First-principles data

We ran r2SCAN on Agᵢ in TlBaF₅ (space group #148) and found that its ΔV on adding one Ag atom is -4.4 Å^3 and its Δμ_tot of the cell upon incorporation of a single Ag atom is 0.00 μ_B.

When interstitial Ag in GaTiF7 (space group Imma) is calculated with r2SCAN, the ΔV on adding one Ag atom is 45.5 Å^3 and the Δμ_tot of the cell upon incorporation of a single Ag atom is 1 μ_B.

When Agᵢ in ordered CdSe₀.₂S₀.₈ (space group #160) is calculated with r2SCAN+rVV10, the ΔV on adding one Ag atom is 19.7 Å^3 and the Δμ_tot of the cell upon incorporation of a single Ag atom is 0.00 μ_B.

We ran r2SCAN+rVV10 on interstitial Ag in MgIn2Te4 (space group I-4) and found that its ΔV on adding one Ag atom is 27.7 Å^3 and its Δμ_tot of the cell upon incorporation of a single Ag atom is 0.00 μ_B.

When Agᵢ in tetragonal germania is calculated with r2SCAN, the ΔV on adding one Ag atom is 31.5 Å^3 and the Δμ_tot of the cell upon incorporation of a single Ag atom is 0.00 μ_B.